Computed values

r²SCAN, Reuss's bound at 300 K predicts that Zr5ZnSn3 [P63/mcm, #193] has a r2SCAN Reuss-averaged bulk modulus at 300 K of 110.9 GPa.

r²SCAN, Reuss's bound at 300 K predicts that La2OTe2 [Ibam] has a r2SCAN Reuss-averaged bulk modulus at 300 K of 55.8 GPa.